Computed values

Formula, Case, Method, Remark, "E_m(Ti_i) along [-101], interstitial or interstitialcy [eV]", "E_m(Ti_i) along [1-21], interstitial or interstitialcy [eV]"
diffusion of Ti along the coincidence interface between Ir(111) and N-terminated TiN(111), "16:13 supercell match, relative rotation 13.9°, with the strain (0.8% and 0.8%) applied to TiN", DFT-PBEsol, the same calculation in r2SCAN missed its lab check; an idealized interface, 2.50, 2.50